Calculated properties

hexagonal Mn₃Nb₂Si(112̄1) (#194) / r2SCAN / γ_surf 2.32 J m⁻²
V2Mn2C3 (R-3m), (0001) surface / PBEsol / γ_surf 2.00 J m⁻²
orthorhombic Ru₃Tc(100) (#51) / r2SCAN / γ_surf 2.72 J m⁻²
tetragonal Os₃Zr₅C(104) (#123) / r2SCAN / γ_surf 2.29 J m⁻²